DFT results

We ran DFT (r2SCAN) on a Co interstitial in ordered AlSb0.125As0.875 (F-43m, cubic) (alloy with an ordered atomic arrangement) (remark: this charge state isn't settled) and found that its nearest-neighbour Co–As distance, charge state 0 is 2.36 Å.